DFT results

Formula	Symmetry	Case	Theory	Remark	Result
diamond cubic silicon	Fd-3m	complex of a substitutional Zn atom and interstitial Co, 0 charge state, S = 1/2, symmetry close to Cs	DFT-HSE06	the ground state is unsure; may be spin-contaminated	N↑ − N↓ summed over all Co atoms 1.71 electrons; N↑ − N↓ summed over all Si atoms -0.65 electrons; N↑ − N↓ summed over all Zn atoms -0.06 electrons
m-zirconium dioxide	-	Co substitutional on Zr, net charge +1, spin quantum number 2, approx. C1 local symmetry	DFT-HSE06	a lower, rearranged state exists; the ground state is unsure	N↑ − N↓ summed over all Co atoms 2.63 electrons; N↑ − N↓ summed over all O atoms 1.37 electrons; N↑ − N↓ summed over all Zr atoms 0.00 electrons